DFT results

compound & symmetry & case & theory & remark & result & experiment \\
\hline
In$_5$GaTe$_2$Se$_4$ & - & atomically thin sheet, strained +1.5% along both in-plane axes & revPBE & - & mean electron effective mass 0.18 electron masses & - \\
In$_3$GaTe$_2$S$_2$ & P3m1 & (0001) in-plane biaxial strain of -0.75% & PBE+D3(BJ) & - & computed smallest direct gap 0.394 eV & - \\
ordered AlSe$_{0.5}$S$_{0.5}$ & P$\bar{6}$m2 & - & PBE0@PBE & - & computed smallest direct gap 3.769 eV & - \\
ZrO2 & Pca21 & +2% biaxial strain in the (100) plane, other dimensions held & GGA-PBEsol & without LO-TO splitting & highest zone-center phonon frequency 679 cm⁻¹ & unstrained ZrO2 (monoclinic, P21/c): highest zone-centre phonon = 757 cm⁻¹ (highest Raman-active mode, Raman spectroscopy) \\
dyscrasite (Ag$_3$Sb) & Pmm2 & (100) in-plane biaxial strain of +1% & PW91 & doubtful & mean Fermi velocity 8.427 10⁵ m/s & - \\
cobalt aluminide & R$\bar{3}$m & - & PET-OMat-S (machine-learned potential) & - & volume 12.8 Å³ per atom & - \\
TiCoSi$_4$ & Amm2 & - & GGA-PBE & - & volume 13.2 Å³ per atom & - \\
In2PI & R3m & at 1 GPa & PBE+D3(BJ) & - & lattice constant a 4.156 Å; lattice constant c 25.74 Å; density 5.014 g/cm³; mean distance to the nearest neighbour 2.755 Å; shortest distance from I to its first shell of neighbours 3.057 Å; longest distance from I to its first shell of neighbours 3.057 Å & - \\